At the HSE06 on r²SCAN geometries level, an O atom (bonded to 1 In, 1 Ga and 1 Zn; 3.77 Å from the defect) at interstitial H (charge -1; as a hydroxyl; nearest metals In at 2.6 Å, Zn at 2.7 Å, In at 2.7 Å, Ga at 3.0 Å and Ga at 3.1 Å) in a-InGaZnO4 (low density, 4.75 g/cc) (remark: such values missed their lab check; a learned potential made the glass; metals trap two of the electrons, and in HSE06 such forms are almost never as stable as charge +1) shows a ¹⁷O quadrupolar coupling constant C_Q of 4.20 MHz.

At the PBE0-D3(BJ)//ωB97X-D3(BJ) level, the gas-phase dissociative ionization e⁻ + Ta(iPr)Cl4 → TaCl4⁺ + iPr + 2 e⁻ (remark: not checked against measurements) shows a 0 K thermochemical limit for the reaction of 9.15 eV.

At the rev-vdW-DF2 level, the band of the antisymmetric deformation of CH3 bonded to N (4 modes per cell) at the reacting site after the step N-H* + SiMe2(NMe2)2 → N-SiMe2(NMe2)* + HNMe2 on β-Si3N4(0001) with surface densities of 6.0 nm⁻² for NH2 and 6.0 nm⁻² for NH (in-plane cell area of 1.5 nm²) (remark: not checked against measurements; the product may have lower forms) shows an IR intensity per cell with the field normal to the surface of 18 km/mol.

According to r2SCAN, interstitial H near the interface of SiO2 on Si(001) under 1.5% biaxial tension (distance to interface 1 = 5.5 Å, in a-SiO2, CN(O) = 1 at q = +1, CN(Si) = 1 at q = -1) (remark: one site in one model; the same calculation in HSE06 missed its lab check) has an E(+1/-1) − E_V, with E_V of Si of 0.48 eV.

At the PBE0-D3(BJ) level, the gas-phase reaction As(OEt)3 → As(OEt)2 + OEt shows an As-O internuclear distance to the outgoing ligand in the undissociated reactant of 1.790 Å, a total bond order to the leaving ligand (Wiberg-Mayer analysis) of 0.77, a relaxed force constant of the bond that breaks of 328 N/m, a QTAIM charge of the leaving ligand in the reactant of -0.61 e and an electronic dissociation energy to unrelaxed fragments of 334 kJ mol⁻¹.

At the r²SCAN+rVV10 level, polar orthorhombic (Pca21) HfO2 (biaxially strained (-3%) (011) film, monodomain state, direction 1 the long axis and direction 3 the polar axis, with P measured from fluorite) (remark: not checked against measurements) shows a stiffness matrix element C11 of 492 GPa, a stiffness matrix element C22 of 467 GPa, a stiffness matrix element C33 of 427 GPa, a stiffness matrix element C23 of 158 GPa, a stiffness matrix element C13 of 158 GPa and a stiffness matrix element C12 of 206 GPa.

According to r²SCAN+rVV10, the reaction Si-O + H2O → Si-OH + H-O of one molecule with one Si-O bond in amorphous Si44O66 cell representing SiOₓ at x = 1.5 (at one 1.63 Å bond picked for a low product, with the attacked Si bonded to 4 O, and the leaving O to 2 Si at an angle of 153° to the bond, at the transition state) (remark: the glass is a bond-switching model) has a net atomic charge on the attacked Si (Bader) of 3.27 e, a leaving O Bader charge of -1.54 e, a Bader charge of the oxygen from the molecule of -1.39 e and a Bader charge of the transferred hydrogen of 0.65 e.

According to HSE06, an Al-on-Sc substitution in C-type Sc2O3 (most stable configuration of each charge state) (remark: the supercell may bias an open shell's anisotropy; its two charges lie on unlike sites or axes; not checked against measurements) has a CTL (+1/0) referenced to the valence band edge, cell volume changed hydrostatically by -1.5% of 0.451 eV, a CTL (+1/0) referenced to the valence band edge, cell volume changed hydrostatically by +1.5% of 0.530 eV, a defect level (+1/0) above E_v with -2% biaxial strain in the (001) plane, in the energetically preferred orientation of 0.456 eV, a defect level (+1/0) above E_v with +2% biaxial strain in the (001) plane, in the energetically preferred orientation of 0.523 eV, a Fermi level above E_V at which the stable charge state changes between +1 and 0, for the lowest-energy defect orientation at -1% strain under uniaxial stress along [110] of 0.476 eV and a Fermi level above E_V at which the stable charge state changes between +1 and 0, for the lowest-energy defect orientation at +1% strain under uniaxial stress along [110] of 0.499 eV.

According to PBE0-D3(BJ), the gas-phase reaction RuOF4 → RuF4 + O (remark: not checked against measurements) has a heat of reaction, ΔH, at 298 K of 313.1 kJ mol⁻¹ and an entropy change on reaction at a temperature of 298 K and a pressure of 1 bar of 168 J/(mol K).

According to RPBE//r²SCAN+rVV10, the reaction Al(CH3)2* + F* + Al(CH3)3(g) → Al(CH3)3* + AlF(CH3)2(g) at a top Al atom (originally bonded to 5 F) on amorphous AlF3 (surface area of 1.39 nm² per cell) (remark: not checked against measurements; a state may be metastable; one site of one small amorphous model) has a reaction energy for uptake of the ligand of 0.92 eV.

According to r2SCAN, wurtzite AlN containing 8.33 at.% scandium relative to total cations ((0001) film, -3% biaxial strain, one Al44Sc4N48 SQS) (remark: not checked against measurements) has an open-circuit LA velocity along c, v_L^D of 11.19 km/s.

At the PBEsol level, the (153) TiN surface [Fm-3m, No. 225] (unreconstructed, vicinal to N-ended (111), lowest-energy edge termination in PBEsol at midway chemical potentials, whose least coordinated atom is N with 3 neighbours, with 1 fewer N atom per period than the crystal and its terraces would have) (remark: not checked against measurements) shows a workfunction of 3.84 eV. Experimentally, TiN (Fm-3m) has a work function of 3.74 eV.

According to r2SCAN, an O atom (bonded to 1 Ga and 3 Zn; to 1 Ga and 2 Zn without the defect; 3.96 Å from the defect) at an O vacancy holding two H (charge +2; as one H on metal and a hydroxyl; the missing O was bonded to 1 Ga and 3 Zn; nearest metals Ga at 1.7 Å, Zn at 2.1 Å, Zn at 2.2 Å, Zn at 2.7 Å and Ga at 3.0 Å) in a-In–Ga–Zn–O with cation ratio In:Ga:Zn = 1:3:2 (remark: such values missed their lab check; a learned potential made the glass; includes a lasting rearrangement of the glass; the sign means little, as η is near 1) has a ¹⁷O quadrupolar coupling constant C_Q of -2.72 MHz and a quadrupolar asymmetry parameter η_Q of 0.90.

According to rev-vdW-DF2, the TiBr4 adsorbate on the Si termination of TiSi(210) (axis convention b < c < a) has an adsorption-induced change in zero-point energy of 0.01 eV, a total net Bader charge summed over the adsorbate atoms of -0.88 e, a change in work function due to adsorption of one adsorbate per 0.97 nm² of 0.37 eV and a top harmonic vibrational frequency of the adsorbed species of 269 cm^-1.

At the HISS level, a substitutional F atom in C [Fd-3m, No. 227] (net magnetization 0 μB (q = +1), 1 μB (q = 0)) shows a mass-weighted structural difference ΔQ = (Σ m_i ΔR_i²)^½ between charge states +1 and 0 of 1.33 amu^½ Å and a largest single-atom relaxation between charge states +1 and 0 of 0.28 Å.

According to r²SCAN-D4//ωB97M-V, the gas-phase reaction Mg(iPr-amd)2 + H2O → Mg(OH)(iPr-amd) + HiPr-amd (iPr-amd: N,N'-diisopropylacetamidinato) (remark: not checked against measurements; the saddle lies below the separated products; the reactants first form a complex; a lower saddle may have been missed; the barrier from the reactants' complex may be much higher) has an enthalpy of activation at 298 K (one step, relative to separated reactants) of -49.6 kJ mol⁻¹.

According to r²SCAN+rVV10//rev-vdW-DF2, the surface reaction MoOF3_ads → MoF3_ads + O_ads on single-crystal Mo(111) (remark: the same calculation in rev-vdW-DF2 missed its lab check) has an energy barrier for the surface reaction from the adsorbed initial state of 0.82 eV.

At the r2SCAN level, a Cl-on-O substitution in macedonite (TiPbO3) (at the 1b Wyckoff position with 1 Ti nearest neighbours, average distance 1.76 Å) shows a d_min(Cl–Ti), q = 0 of 2.39 Å and a Cl dopant offset from the lattice site at q = 0 of 0.01 Å.

According to B3LYP-D4/C-PCM, the first transition state in the aqueous oxidation of the Si-Si bond of SiH(SiH3)(OH)-SiH3 (a cluster model of silicon) by peracetic acid (3 further explicit waters, etchant at 1 mol/L, multistep oxidation; at this point: Si-O forms and 2 H transfers) has an interatomic distance r(Si-Si) for the bond to the departing group of 2.370 Å, a magnitude of the unstable-mode frequency of 512 cm^-1, a Si-O distance (forming bond) of 2.041 Å and an angle of the bond being formed to the leaving-group bond of 89 °.

At the LC-ωPBE-D3(BJ)/SMD//B3LYP-D4 level, the solution-phase reaction S(O)2(OH)(OOH) + GeH2(GeH3)2 → H2SO4 + GeH2(GeH3)(OGeH3) (solvent: water) (1 mol dm⁻³ in pure water, undissociated forms, no explicit solvent) (remark: checked against only a few measurements) shows a Gibbs free energy change for the reaction at 25 °C of -365.4 kJ mol⁻¹.

According to HSE06 on r²SCAN+rVV10 geometries, monoclinic (P21/c) Hf0.5Zr0.5O2 with Gd on 6.25% of the cation sites, Ce on 3.12% of the cation sites and compensating vacancies on 1.56% of the O sites (stress-free, one quasi-random Zr15Hf14Gd2CeO63 cell) (remark: not checked against measurements; 4f levels left out) has a calculated band gap (counting any defect levels) of 3.78 eV.

According to harmonic transition-state theory on RPBE//rev-vdW-DF2, the reaction Ti(CH3)(Cp)* → Ti(CH3)* + (Cp)* on Si-terminated C54-TiSi2(111) has a log10(k_f/s⁻¹) at 200 °C of 1.1, a log10(k_f/s⁻¹) at 300 °C of 3.4 and a log10(k_f/s⁻¹) at 400 °C of 5.1.

According to LC-ωPBE-D3(BJ)/SMD//B3LYP-D4, the scission of the Si-N bond of Si(NHSiH3)2(OH)-NHSiH3 (a Si3N4 model cluster) by NH2O⁻ in aqueous solution (associative pathway, 3 additional explicit waters, etchant concentration 1 mol/L) (remark: this method missed its lab check) has a ΔG of the product complex vs. separated reactants (25 °C) of -15.7 kJ mol⁻¹.

At the a collision-limit estimate on ωB97M-V//PBE0-D3(BJ) with Lindemann falloff level, the gas-phase reaction CH2CHCHCO → CH2CHCH + CO (remark: not checked against measurements; a species has a lower, rearranged form; the products need a change of spin) shows a log10 of the upper limit to the rate constant in s⁻¹ at 300 °C in 100 Pa of N2 of -7.4.

According to r²SCAN + T-matrix and Boltzmann transport, a Ga-on-Al substitution in cubic AlSb (electrically neutral, 1x10^20 defects/cc) (remark: this method missed its lab check) has an average inverse phonon lifetime due to defects at 0.5 THz of 0.0091 ns⁻¹, an average inverse phonon lifetime due to defects at 1 THz of 0.22 ns⁻¹, an average inverse phonon lifetime due to defects at 1.5 THz of 4.3 ns⁻¹, an average inverse phonon lifetime due to defects at 2 THz of 17 ns⁻¹ and an average inverse phonon lifetime due to defects at 3 THz of 8.9 ns⁻¹.

According to HSE06, N on O's site in amorphous In-Ga-Zn oxide (In:Ga:Zn = 2:3:1) (at an O site originally bonded to Ga at 1.87 Å, In at 2.12 Å, In at 2.14 Å) (remark: a learned potential made the glass; not checked against measurements, and a related check on crystals missed; the RPA puts such levels lower in energy; one site in one model) has a (+/−) thermodynamic transition level below the conduction band edge of 0.70 eV.

According to B2GP-PLYP-D3(BJ)//ωB97X-D3(BJ), the gas-phase dissociative electron attachment e⁻ + Ir(C5Me5)(cod) → Ir(cod)⁻ + C5Me5 (cod: 1,5-cyclooctadiene) (remark: not checked against measurements) has a 0 K thermochemical limit for the reaction of 5.03 eV.

According to HSE06, HfO2 on Si(001) with a SiO2 interlayer (interface 1, the upper (001) face of Si against SiO2) (remark: one small model of the interface; this method missed its lab check) has a valence band discontinuity, E_v(Si) − E_v(amorphous SiO2) of 3.95 eV and a CB offset for electrons in silicon at the barrier of amorphous SiO2, E_C(a-SiO2) − E_C(Si) of 2.39 eV.

According to B3LYP-D4/C-PCM with no outer waters, the aqueous species Cu(CH4N2S)(H2O)3⁺ (distorted tetrahedral, singlet, ligand bound by 1 S; ligand, in any protonation state: thiourea) has an O–H bond length of the H with the most positive partial charge of 0.970 Å, a ZPE of 349.1 kJ mol⁻¹ and a coordination number of Cu of 4.

According to transition-state theory on rev-vdW-DF2//r²SCAN+rVV10, the reaction Ru(tmm)(CO)3 → Ru(tmm)(CO)2* + CO (Ru(tmm)(CO)3 = tricarbonyl(trimethylenemethane)ruthenium) at a full inhibitor layer of trimethoxy(phenyl)silane (bound by SiPh(OMe)3 + H* → SiC8H11O2* + CH4O; 2.1 per nm²), less one molecule per cell, on amorphous SiO2 with 4.1 OH per 100 Å² of surface (1.45 nm² slab cell, gas phase at 10 Pa) (remark: not checked against measurements; an unconfirmed saddle; one patch of a glass that a learned potential made; the reference layer relaxed to a lower form; the slab has a lower form; with estimated vibrations) has a log10 of the net rate per site in s⁻¹ at 150 °C, ignoring competing reactions of -15.2, a log10 of the net rate per site in s⁻¹ at 250 °C, ignoring competing reactions of -12.6 and a log10 of the net rate per site in s⁻¹ at 350 °C, ignoring competing reactions of -10.9.

At the ωB97M-V//ωB97X-D3(BJ) level, dissociative electron ionisation of an isolated RuH2F2 molecule giving neutral RuHF2, H⁺ and 2 outgoing electrons (remark: not checked against measurements) shows a 0 K thermochemical limit for the reaction of 15.82 eV.

At the harmonic transition-state theory on RPBE//rev-vdW-DF2 level, the reaction Mo(NH)(OH)* → Mo(H2O)N* on Mo/N-terminated β-Mo2N(001) shows a log10(k_f/s⁻¹) at 200 °C of -7.0, a log10(k_f/s⁻¹) at 300 °C of -3.5, a log10(k_f/s⁻¹) at 400 °C of -0.9 and a log10 k_b(300 °C) in s⁻¹, backward reaction of 7.8.